Within GGA-PBEsol, InGaAlN3 (P3m1) (-1% uniaxial strain along [0001]) is found to have an elastic strain energy of 1.274 meV/atom and an axial stress under uniaxial loading (tensile positive) of -3.216 GPa.
Within GGA-PBEsol, TaNi2Cu (Pmmm) (lattice fixed to that of TaPt2Cu) is found to have a near-Fermi-level density of states (DOS, window half-width ≈ 0.2 eV) of 0.849 states/eV per atom and a ⟨v_F⟩ of 3.254 10⁵ m/s.
Within HSE06, delta-AuSn (P63/mmc) (+1% uniaxial strain along [0001], other dimensions held) is found to have a near-Fermi-level density of states (DOS, window half-width ≈ 0.2 eV) of 0.330 states/eV per atom, a ⟨v_F⟩ of 11.38 10⁵ m/s, an elastic strain energy of 0.941 meV/atom and an axial stress under uniaxial loading (tensile positive) of 1.485 GPa.
KLiHgS2 (I-4m2) was studied in HSE06, where its mean atomic volume equals 23.6 A^3/atom.
Within HSE06, L10 FePt (P4/mmm) (pressurized to 12 GPa) is found to have a minimum optical phonon frequency ω_min at the Γ point (imaginary modes negative) of 184.1 cm-1.
Within GGA-PBEsol, FePdCu2 (P4mm) (+2% [100] uniaxial strain) (remark: without LO-TO splitting) is found to have a highest phonon wavenumber at q = 0 (without LO–TO splitting) of 264 cm-1.
β-W ((001) in-plane biaxial strain of +1.5%, no out-of-plane cell relaxation) was studied in AM05, where its near-Fermi-level density of states (DOS, window half-width ≈ 0.2 eV) equals 0.310 states/eV per atom, its elastic strain energy equals 17.17 meV/atom and its average in-plane stress (σ_xx + σ_yy)/2 (tensile > 0) equals 11.42 GPa.
Within r²SCAN+rVV10, AlBN2 (Pm) (+1% uniaxial strain along [100]) is found to have an elastic strain energy of 0.676 meV/atom and an axial stress under uniaxial loading (tensile positive) of 2.278 GPa.